Formula & System & Theory & Remark & Result \\
\hline
amorphous Ga-Zn-O with Ga:Zn = 1:2 & Zn atom (bonded to 4 O; 3.01 Å from the defect) at interstitial H (charge -1; as H on metal; nearest metals Zn at 1.6 Å, Ga at 2.9 Å, Zn at 3.0 Å, Zn at 3.2 Å and Ga at 3.4 Å) & HSE06 on r²SCAN geometries & such values missed their lab check; a learned potential made the glass; usually not the lowest form at this charge; the sign means little, as η is near 1 & quadrupole coupling C_Q of ⁶⁷Zn -24.9 MHz \\
amorphous In-Zn-O with In:Zn = 2:1 & Zn atom (neighbours O at 1.89, 2.00, 2.23 and 2.30 Å; H at 1.74 Å; nearest metal In at 3.11 Å; 1.74 Å from the defect) at an O vacancy holding one H (charge +1; as H on metal; the missing O was bonded to 4 In and 1 Zn; nearest metals Zn at 2.1 Å, In at 2.3 Å, In at 2.3 Å, In at 2.5 Å and In at 2.7 Å) & r2SCAN meta-GGA & such values missed their lab check; a learned potential made the glass & quadrupole coupling C_Q of ⁶⁷Zn -27.2 MHz; field-gradient asymmetry η 0.64 \\
amorphous In-Zn oxide (In:Zn = 1:3) & Zn atom (bonded to 4 O; 3.08 Å from the defect) at an O vacancy holding one H (charge -1; as H on metal; the missing O was bonded to 1 In and 3 Zn; nearest metals Zn at 1.3 Å, In at 2.0 Å, Zn at 2.1 Å, Zn at 2.3 Å and Zn at 3.1 Å) & r2SCAN meta-GGA & such values missed their lab check; a learned potential made the glass; it may ionize in a larger cell; metals trap two of the electrons, and in HSE06 such forms are almost never as stable as charge +1 & quadrupole coupling C_Q of ⁶⁷Zn 14.8 MHz; field-gradient asymmetry η 0.43 \\
amorphous Ga-Zn oxide (Ga:Zn = 1:5) & Zn atom (bonded to 4 O; 3.96 Å from the defect) at an O vacancy holding one H (charge +1; as H on metal; the missing O was bonded to 1 Ga and 2 Zn; nearest metals Zn at 1.7 Å, Zn at 1.9 Å, Ga at 2.4 Å, Zn at 2.8 Å and Zn at 2.8 Å) & r2SCAN meta-GGA & such values missed their lab check; a learned potential made the glass & quadrupole coupling C_Q of ⁶⁷Zn 24.0 MHz; field-gradient asymmetry η 0.51 \\
amorphous In-Zn-O with In:Zn = 1:2 & Zn atom (bonded to 5 O; 3.68 Å from the defect) at an O vacancy with one H 2.9 Å away (charge -1; as H on metal; the missing O was bonded to 1 In and 3 Zn; the metals nearest to the vacant site are Zn at 1.5 Å, Zn at 1.6 Å, Zn at 1.9 Å, In at 2.7 Å and In at 2.9 Å) & HSE06 on r²SCAN geometries & such values missed their lab check; a learned potential made the glass; metals trap two of the electrons, and in HSE06 such forms are almost never as stable as charge +1 & quadrupole coupling C_Q of ⁶⁷Zn 17.3 MHz \\
amorphous In-Ga-Zn oxide (In:Ga:Zn = 2:1:2) & Zn atom (bonded to 4 O; 3.02 Å from the defect) at interstitial H (charge -1; as H on metal; nearest metals Ga at 1.7 Å, In at 1.8 Å, Zn at 3.0 Å, In at 3.0 Å and Zn at 3.1 Å) & LAK on r²SCAN geometries & such values missed their lab check; a learned potential made the glass; usually not the lowest form at this charge; includes a lasting rearrangement of the glass & quadrupole coupling C_Q of ⁶⁷Zn 15.4 MHz \\
amorphous Ga-Zn-O with Ga:Zn = 1:1 & Zn atom (with a share of the trapped electrons; neighbours O at 1.93, 2.01 and 2.05 Å; nearest metal Ga at 2.50 Å; 2.74 Å from the defect) at interstitial H (charge -1; as a hydroxyl; nearest metals Zn at 2.4 Å, Zn at 2.4 Å, Zn at 2.6 Å, Zn at 2.7 Å and Zn at 3.2 Å) & HSE06 on r²SCAN geometries & such values missed their lab check; a learned potential made the glass; metals trap two of the electrons; includes a lasting rearrangement of the glass & quadrupole coupling C_Q of ⁶⁷Zn 17.0 MHz; field-gradient asymmetry η 0.65 \\
low-density amorphous InGaZnO$_{4}$ (5.53 g/cm³) & Zn atom (bonded to 4 O; 2.74 Å from the defect) at interstitial H (charge +1; as a hydroxyl; nearest metals Ga at 2.3 Å, Zn at 2.3 Å, Zn at 2.7 Å, Ga at 2.8 Å and In at 3.0 Å) & HSE06 on r²SCAN geometries & such values missed their lab check; a learned potential made the glass; the sign means little, as η is near 1 & quadrupole coupling C_Q of ⁶⁷Zn -13.8 MHz \\
amorphous In-Zn-O with In:Zn = 1:5 & Zn atom (bonded to 4 O; 2.49 Å from the defect) at interstitial H (charge -1; as a hydroxyl; nearest metals Zn at 2.3 Å, Zn at 2.5 Å, Zn at 2.5 Å, Zn at 2.5 Å and In at 2.8 Å) & LAK on r²SCAN geometries & such values missed their lab check; a learned potential made the glass; it may ionize in a larger cell; metals trap two of the electrons, and in HSE06 such forms are almost never as stable as charge +1; includes a lasting rearrangement of the glass; the sign means little, as η is near 1 & quadrupole coupling C_Q of ⁶⁷Zn 27.4 MHz \\
In-Ga-Zn oxide (amorphous, 5:1:6 metal atomic ratio) & Zn atom (bonded to 5 O; 3.98 Å from the defect) at an O vacancy holding one H (charge +1; as H on metal; the missing O was bonded to 4 Zn; nearest metals Zn at 1.9 Å, Zn at 1.9 Å, Zn at 1.9 Å, Zn at 2.2 Å and Ga at 3.4 Å) & r2SCAN meta-GGA & such values missed their lab check; a learned potential made the glass & quadrupole coupling C_Q of ⁶⁷Zn 18.4 MHz; field-gradient asymmetry η 0.88 \\
In-Ga-Zn oxide (amorphous, 1:1:4 metal atomic ratio) & Zn atom (bonded to 4 O at 1.89 to 2.35 Å), quenched structure 6, no defects & r²SCAN with semicore states & such values missed their lab check; a learned potential made the glass & quadrupole coupling C_Q of ⁶⁷Zn 35.9 MHz \\
In-Ga-Zn oxide (amorphous, 1:3:6 metal atomic ratio) & Zn atom (bonded to 4 O; 2.54 Å from the defect) at interstitial H (charge -1; as a hydroxyl; nearest metals Ga at 2.5 Å, Zn at 2.5 Å, In at 3.0 Å, In at 3.0 Å and Ga at 3.0 Å) & LAK on r²SCAN geometries & such values missed their lab check; a learned potential made the glass; it may ionize in a larger cell; metals trap two of the electrons, and in HSE06 such forms are almost never as stable as charge +1 & quadrupole coupling C_Q of ⁶⁷Zn -23.4 MHz \\
In-Ga-Zn oxide (amorphous, 2:1:3 metal atomic ratio) & Zn atom (neighbours O at 1.88, 1.93 and 2.03 Å; H at 1.66 Å; nearest metal Zn at 2.66 Å; 1.66 Å from the defect) at interstitial H (charge -1; as H on metal; nearest metals Zn at 1.7 Å, Zn at 1.8 Å, Zn at 1.9 Å, Ga at 3.5 Å and In at 3.5 Å) & HSE06 on r²SCAN geometries & such values missed their lab check; a learned potential made the glass; usually not the lowest form at this charge; includes a lasting rearrangement of the glass & quadrupole coupling C_Q of ⁶⁷Zn -18.4 MHz; field-gradient asymmetry η 0.41 \\
In-Ga-Zn oxide (amorphous, 10:1:1 metal atomic ratio) & Zn atom (bonded to 4 O; 3.25 Å from the defect) at an O vacancy with one H 3.3 Å away (charge -1; as H on metal; the missing O was bonded to 2 Ga and 1 Zn; the metals nearest to the vacant site are Ga at 1.6 Å, In at 2.0 Å, Ga at 2.2 Å, Zn at 3.3 Å and In at 3.7 Å) & HSE06 on r²SCAN geometries & such values missed their lab check; a learned potential made the glass; it may ionize in a larger cell; metals trap two of the electrons, and in HSE06 such forms are almost never as stable as charge +1; includes a lasting rearrangement of the glass & quadrupole coupling C_Q of ⁶⁷Zn -16.2 MHz \\
In-Ga-Zn oxide (amorphous, 1:2:1 metal atomic ratio) & Zn atom (bonded to 4 O; 2.21 Å from the defect) at interstitial H (charge -1; as a hydroxyl; nearest metals Zn at 2.2 Å, Ga at 2.2 Å, In at 2.7 Å, Zn at 2.8 Å and Ga at 3.1 Å) & HSE06 on r²SCAN geometries & such values missed their lab check; a learned potential made the glass; metals trap two of the electrons, and in HSE06 such forms are almost never as stable as charge +1; the sign means little, as η is near 1 & quadrupole coupling C_Q of ⁶⁷Zn -15.9 MHz \\
In-Ga-Zn oxide (amorphous, 1:4:1 metal atomic ratio) & Zn atom (bonded to 4 O; 3.37 Å from the defect) at interstitial H (charge +1; as a hydroxyl; nearest metals Ga at 2.4 Å, Zn at 2.5 Å, In at 2.6 Å, In at 2.8 Å and Zn at 3.4 Å) & r2SCAN meta-GGA & such values missed their lab check; a learned potential made the glass & quadrupole coupling C_Q of ⁶⁷Zn 30.1 MHz; field-gradient asymmetry η 0.40 \\
In-Ga-Zn oxide (amorphous, 1:1:2 metal atomic ratio) & Zn atom (bonded to 4 O; 3.84 Å from the defect) at an O vacancy holding two H (charge 0; as two H on metals; the missing O was bonded to 1 In, 1 Ga and 2 Zn; nearest metals In at 2.1 Å, Zn at 2.1 Å, Zn at 2.1 Å, Ga at 2.5 Å and Zn at 3.4 Å) & r2SCAN meta-GGA & such values missed their lab check; a learned potential made the glass & quadrupole coupling C_Q of ⁶⁷Zn 21.2 MHz; field-gradient asymmetry η 0.61 \\